First-principles data

With PET-OMAD-S+D3(BJ) (machine-learned potential), we obtain for C₁₂H₁₀N₂Te₂ [No. 1] (at 3 GPa) (remark: without LO-TO splitting) a top zone-centre optical mode of 3053 1/cm.
Calculations on Y₃Ru₂Pb [No. 123] with HSE06 (remark: without LO-TO splitting) yield a top zone-centre optical mode of 218 1/cm.
With PET-OMat-S (machine-learned potential), we obtain for Hf₈Ru₃Ni [No. 123] (remark: without LO-TO splitting) a top zone-centre optical mode of 173 1/cm.
With PET-OMat-S (machine-learned potential), we obtain for AlMoIrRh [No. 47] (remark: without LO-TO splitting) a top zone-centre optical mode of 301 1/cm.